## Ag2S2ScSe4Sr2Y (C2/m)
LAK results
remark: doubtful: it includes the strain energy of another functional's geometry
formation energy per atom: -1.65 eV per atom

## Hf2Co2In intermetallic (P4/mbm), (1 0 0) facet, 3.5 Å thick
HSEsol results
remark: doubtful: it includes the strain energy of another functional's geometry
E_surf: 2.07 J/m2